According to HSE, stannite Cu2ZnSnS4 (uniaxial strain ∥ [100]: +1.5%) has a calculated smallest direct gap of 1.222 eV, an energy relative to the unstrained cell of 0.714 meV/atom and a uniaxial stress, positive in tension of 0.778 GPa.